DFT results

| Crystal | Space group | Case | Theory | Remark | Substitutional energy [eV] |
|---|---|---|---|---|---|
| rhombohedral WSi$_4$C$_5$ | R3m | P$_{\mathrm{Si}}$ defect (site 4 of 4), 1 in every 16 substituted | HSE06 | doubtful: the cells may differ in a second way, such as a distortion that only some of them made, so their differences needn't come from the stated change | 0.4 |
| rhombohedral Hf$_2$V$_3$Rh | R$\bar{3}$m | Sc$_{\mathrm{Hf}}$ defect, 1 in every 8 substituted | PET-OMat-S (machine-learned potential) | - | 0.6 |
| monoclinic MgPt$_5$Pd$_2$ | C2/m | Ag$_{\mathrm{Pd}}$ defect, 1 in every 8 substituted | PBEsol | - | 0.2 |
| tetragonal ordered HfTa$_{0.5}$Nb$_{0.5}$C$_2$ | I4/mmm | Cl$_{\mathrm{C}}$ defect (next to 4 Hf, 1 Nb and 1 Ta), 1 in every 16 substituted | PBEsol | - | 1.8 |
| triclinic In$_2$Ga$_2$Al$_3$Sb$_7$ | P1 | Si$_{\mathrm{Sb}}$ defect (site 3 of 7), 1 in every 14 substituted | PET-OMAD-S (machine-learned potential) | - | 0.8 |
| trigonal NiAgCu$_2$Al$_6$ | P3m1 | Au$_{\mathrm{Ni}}$ defect, 1 in every 4 substituted | r2SCAN+rVV10 | doubtful: it includes the strain energy of another functional's geometry | 1.1 |
| Fe3Ni5 | Cmmm | Ru substituting for Fe (next to 4 Fe and 8 Ni), 1 in 12 | r2SCAN | - | 0.5 |
| rhombohedral Zr$_6$NO | R$\bar{3}$ | S$_{\mathrm{N}}$ defect, 1 in every 4 substituted | r2SCAN+SOC | - | 0.9 |
| tetragonal PbSi$_3$ | P$\bar{4}$m2 | In$_{\mathrm{Pb}}$ defect, 1 in every 8 substituted | PBEsol | - | -0.2 |
| trigonal Mo$_2$C | P$\bar{3}$1m | B$_{\mathrm{C}}$ defect (site 1 of 2), 1 in every 9 substituted | r2SCAN | - | 0.2 |
| orthorhombic InGa$_2$As$_3$ | C222$_1$ | Mg$_{\mathrm{In}}$ defect, 1 in every 4 substituted | PBEsol | doubtful: it relaxed to a cell whose proportions differ from the given one's by over 8% | 0.1 |
| orthorhombic ordered In$_{0.75}$Al$_{0.25}$P$_{0.5}$Sb$_{0.5}$ | Cmm2 | As$_{\mathrm{Sb}}$ defect, 1 in every 8 substituted | HSE06 | - | -0.5 |
| rhombohedral Sb$_2$Se$_2$Te | R3m | Ir$_{\mathrm{Sb}}$ defect (next to 6 Se), 1 in every 14 substituted | TM | doubtful: it includes the strain energy of another functional's geometry | 0.7 |
| Sn4S5SeTe2 | Pm | As substituting for S (site 5 of 5), 1 in 10 | r2SCAN+SOC | doubtful: it includes the strain energy of another functional's geometry | 0.9 |
| monoclinic Al$_3$B$_3$P$_4$As$_2$ | Cm | Ni$_{\mathrm{Al}}$ defect (site 1 of 3), 1 in every 6 substituted | HSE06 | - | 0.7 |
| orthorhombic ordered In$_{0.6}$Ga$_{0.4}$As$_{0.6}$Sb$_{0.4}$ | F222 | Fe$_{\mathrm{Ga}}$ defect, 1 in every 6 substituted | PBEsol | doubtful | 1.8 |